Computed values

Formula & Space group & System & Theory & Bulk modulus B$_0$ [GPa] & lab value \\
\hline
rhombohedral KZn2BO3F2 & R32, no. 155 & - & DFT-PBEsol & 23 & - \\
Nb$_3$Mo$_5$ & P4/mmm, #123 & - & DFT-HSE06 & 249 & - \\
MgCdZn$_4$Se$_6$ & Cm, #8 & - & MACE-MPA-0 (machine-learned potential) & 51 & - \\
Li2SOH2 & P1 & P1 order with 58% unlike pairs & MACE-MPA-0 (machine-learned potential) & 29 & - \\
Te & Pm$\bar{3}$m, #221 & - & DFT-PBEsol & 58 & Te (P3121): bulk modulus = 23 GPa (298 K, isothermal) \\
La2SnN2Se2 & I4/mmm & - & DFT-PBEsol & 96 & - \\
Mo$_3$Cd & Pm$\bar{3}$n, #223 & - & DFT-r2SCAN & 222 & - \\
Rb$_2$ZnCl$_2$Br$_2$ & I4/mmm, #139 & - & SevenNet-l3i5 (machine-learned potential) & 15 & - \\
CsCrSO$_6$ & P312, #149 & - & PET-OMat-S (machine-learned potential) & 59 & - \\
In3Ga2Sb5 & C2 & - & SevenNet-l3i5 (machine-learned potential) & 34 & - \\
HfPdCdAl & F$\bar{4}$3m, #216 & - & HISS & 134 & - \\
Cd$_3$ZnSe$_2$Te$_2$ & R3m, #160 & - & DFT-PBEsol & 49 & - \\